Computed values

Calculations on Ba4Cr2WMoO12 (R-3m) with r2SCAN+U yield a main component V_zz of the EFG tensor at Cr of 0.101 ×10²¹ V/m², an EFG asymmetry parameter η at the Cr site of 0.00, an absolute value of eQV_zz/h at the chromium nucleus of 0.366 MHz, a highest Cr NQR frequency of 0.183 MHz, a main component V_zz of the EFG tensor at W of 1.40 ×10²¹ V/m² and an EFG asymmetry parameter η at the W site of 0.00.

Calculations on NaNiHP2O7 (P-1) with r2SCAN+U yield a main component V_zz of the EFG tensor at Na of 1.05 ×10²¹ V/m², an EFG asymmetry parameter η at the Na site of 0.18, an absolute value of eQV_zz/h at the sodium nucleus of 2.64 MHz, a highest Na NQR frequency of 1.33 MHz, a main component V_zz of the EFG tensor at Ni of 1.66 ×10²¹ V/m² and an EFG asymmetry parameter η at the Ni site of 0.25.